At the PBEsol level, the (001) PbO surface [P212121, No. 19] (13.0 Å thick film) shows a surface energy γ of 0.28 J m-2.
According to LDA, the (100) surface of HfZrCN [I-4m2] (9.2 Å film) (remark: doubtful: it includes the strain energy of another functional's geometry) has a surface energy γ of 1.96 J m-2.
At the r2SCAN+rVV10 level, the (110) MnKRbF6 surface [F-43m, No. 216] (8.8 Å thick film) (remark: doubtful: it includes the strain energy of another functional's geometry) shows a surface energy γ of 0.25 J m-2.
At the PBEsol level, the (101) PdFe4Hf5 surface [P4/mmm, No. 123] (9.1 Å thick film) shows a surface energy γ of 2.74 J m-2.
At the PBEsol+D3(BJ) level, the (11-20) BeSrAsH surface [P3m1, No. 156] (5.9 Å thick film) (remark: doubtful: it includes the strain energy of another functional's geometry) shows a surface energy γ of 1.31 J m-2.
According to SevenNet-l3i5 (machine-learned potential), the (010) Sn2Ni3CuSb surface [Cm, No. 8] (4.0 Å thick film) has a surface energy γ of 0.92 J m-2.
According to PET-OMAD-S (machine-learned potential), the (110) Al4Ru5Nb surface [P4/mmm, No. 123] (8.6 Å thick film) has a surface energy γ of 2.38 J m-2.
At the HSE12s level, the (001) surface of ScPdIn2 [Cmcm] (10.9 Å film) (remark: doubtful: it includes the strain energy of another functional's geometry) shows a surface energy γ of 1.35 J m-2.
According to HISS, the (110) AgPd2Ca3 surface [P4/mmm, No. 123] (7.5 Å thick film) (remark: doubtful: it includes the strain energy of another functional's geometry) has a surface energy γ of 0.66 J m-2.
According to r2SCAN, the (10-10) ZrTaCSn surface [P-3m1, No. 164] (11.4 Å thick film) has a surface energy γ of 2.42 J m-2.
According to PBEsol, the (010) GaCa2GeAs surface [P21/m, No. 11] (8.3 Å thick film) has a surface energy γ of 0.81 J m-2.
According to LDA, the (100) AgNiSrGe surface [P4/nmm, No. 129] (5.9 Å thick film) (remark: doubtful: it includes the strain energy of another functional's geometry) has a surface energy γ of 1.01 J m-2.